| crystal | space group | case | method | remark | net spin moment of the cell [μB] | largest spin moment on one atom [μB] |
|---|---|---|---|---|---|---|
| Bi1 I1 O3 Te1 | P21/c, monoclinic | Te_I⁰ center, 24-atom supercell | PBEsol+D3 | - | 1 | 0.352 |
| ordered Mg0.5Zn0.5O | Cm, monoclinic | V_Mg⁰ center (site 1 of 3), 36-atom supercell | DFT-r2SCAN | - | 2 | 0.308 |
| Ga4As3Sb | Pmm2 | neutral As vacancy (site 2 of 2), 32-atom cell | DFT-r2SCAN | - | 0.926 | 0.089 |
| MgHgZn2Se4 | I-42m | Cu substituting for Zn, 1 in 8 | SCAN+rVV10 | doubtful | 0.390 | 0.141 |